First-principles data

formula  system  functional  remark  effective formation energy (against the bulk, stoichiometric crystal at 300 °C) [eV]
the W adatom on Si-terminated C11b WSi2(112)  top atoms shifted to the lowest form found in the cut's own cell  DFT (PBEsol)  not checked against measurements; its lowest form is W on Si's site plus Si adatom; may depend on the cell's size; this form of the face wouldn't be stable in equilibrium; may not be converged with the cell's size  2.45